According to r²SCAN, Co_{i} in monoclinic HfO2 (lowest-energy configuration for each charge state) (remark: the supercell may bias an open shell's anisotropy; not checked against measurements) has a lowest eigenvalue of the elastic dipole tensor in charge state +2, with the Fermi level at the VBM (positive for lattice expansion) of 1.0 eV, an intermediate principal double-force moment of the defect (elastic dipole, positive = expansive), charge +2, Fermi level at the top of the valence band of 7.5 eV and a highest elastic dipole principal value for the defect with charge +2, Fermi level at the top of the valence band (expansion positive) of 12.1 eV.